DFT results

formula & symmetry & system & functional & remark & result & experimental value \\
\hline
yttrium gold oxide (YAuO$_2$) & P6$_3$/mmc, no. 194 & +3% biaxial strain in the (0001) plane, other dimensions held & PBE & - & mean nearest-neighbour distance 2.125 Å; minimum first-shell coordination distance d$_{min}$ of O 2.052 Å; maximum first-shell O–neighbour separation r$_{max}$ 2.343 Å & - \\
cobalt oxide (CoO) & I$\bar{4}$m2, no. 119 & - & PBE & - & highest spin magnetic moment among all atomic sites 2.177 μB & CoO (NaCl type, Fm-3m): ordered moment = 3.8 μB (for Co, extrapolated to 0 K) \\
VSnSSe3 & P3m1 & - & PBE+D3(BJ) & - & unit-cell parameter a 3.591 Å; cell parameter along the c axis 11.63 Å; volumetric mass density 5.608 g/cm³; mean nearest-neighbour distance 2.566 Å & - \\
ordered AlP$_{0.25}$As$_{0.5}$Sb$_{0.25}$ & P3m1, no. 156 & - & PBEsol & - & direction-averaged hole mass m$_h$ (harmonic mean) 0.261 m0 & - \\
HfZr3O8 & C2/c & - & PBEsol & - & calculated bandgap energy 4.12 eV & - \\
Cd3STe2 & I-4m2 & - & HSE06 & - & calculated smallest direct gap 1.353 eV & - \\
PdAuSn$_8$ intermetallic & C222, no. 21 & -1.5% biaxial strain in the (100) plane & r2SCAN & - & maximum first-shell Pd–neighbour separation r$_{max}$ 2.811 Å; out-of-plane strain normal to (100) 1.775 % & - \\
TaNb$_2$CN$_2$ & C2, no. 5 & +3.6% biaxial strain in the (100) plane & LDA & - & unit-cell parameter a 6.277 Å; b-axis length 5.288 Å; cell parameter along the c axis 4.242 Å; volumetric mass density 10.06 g/cm³; mean nearest-neighbour distance 2.187 Å; minimum first-shell coordination distance d$_{min}$ of N 2.181 Å & - \\
ThAu$_2$ intermetallic & P6/mmm, no. 191 & at 6 GPa & PBEsol & - & lowest optical-branch frequency at the BZ center (negative for an imaginary mode) 71.25 cm-1 & - \\
cobalt niobium oxide (CoNb$_2$O$_6$) & P4$_2$/mnm, no. 136 & - & PBE & - & total magnetic moment per atom 0.33 Bohr magnetons per atom & - \\
Co$_3$Pt$_2$Ni$_3$ intermetallic & P$\bar{4}$m2, no. 115 & - & PBE & - & near-Fermi-level density of states (DOS, window half-width ≈ 0.2 eV) 1.202 states/eV per atom; degree of spin polarisation around E$_F$ -64.92 %; highest spin magnetic moment among all atomic sites 1.726 μB & - \\
CuNi7C2 & P4/mmm & - & PET-OMat-S (machine-learned potential) & - & formation energy from the elements 0.22 eV per atom & - \\
GeIn$_2$S$_2$Te$_2$ & R3m, no. 160 & at 1.5 GPa & rVV10 & - & average volume per atom 25.9 Å3/atom & - \\
yttrium niobium oxide (YNbO$_4$) & I$\bar{4}$m2, no. 119 & - & r2SCAN & - & formation energy from the elements -3.38 eV per atom & - \\
PbSi$_7$C$_8$ & P3m1, no. 156 & at 5 GPa & HSE06 & doubtful: the step to a band edge, which was taken from another method's bands, may not hold here & calculated smallest direct gap 1.677 eV & - \\
cubic LaTiO$_3$ & - & - & LDA & - & near-Fermi-level density of states (DOS, window half-width ≈ 0.2 eV) 0.340 states/eV per atom & - \\
Nb$_2$Si$_3$C$_5$ & R3m, no. 160 & at 6 GPa & r2SCAN & - & average volume per atom 11.5 Å3/atom & - \\
Be2ZnF6 & C222 & - & r2SCAN & - & calculated smallest direct gap 6.718 eV & - \\
Zr2Ti3N5 & C2/m & - & PET-OMAD-S (machine-learned potential) & - & average volume per atom 10.3 Å3/atom & - \\
Fe$_2$CoPd intermetallic & P4/mmm, no. 123 & - & PBEsol & - & mean magnitude of the group velocity on the Fermi surface 3.367 10⁵ m/s; degree of spin polarisation around E$_F$ -59.16 %; highest spin magnetic moment among all atomic sites 2.827 μB & - \\
ordered CdSn$_{0.5}$Si$_{0.5}$O$_3$ & R3, no. 146 & -3.6% biaxial strain in the (10-10) plane, other dimensions held & PBEsol & - & CBM effective mass 0.24 m0 & - \\
calcium tin oxide (CaSnO$_2$) & - & two-dimensional (2D) nanosheet, -1.6% biaxial strain in its plane & HSE06@PBE & - & conduction band minimum below the vacuum level 1.78 eV & - \\
Fe$_2$Ni intermetallic & P$\bar{3}$m1, no. 164 & - & PBEsol & - & near-Fermi-level density of states (DOS, window half-width ≈ 0.2 eV) 0.959 states/eV per atom; mean magnitude of the group velocity on the Fermi surface 3.024 10⁵ m/s; degree of spin polarisation around E$_F$ -50.55 %; highest spin magnetic moment among all atomic sites 2.520 μB & - \\
Sn4As & I4/mmm & - & MACE-MPA-0 (machine-learned potential) & - & average volume per atom 25.8 Å3/atom & - \\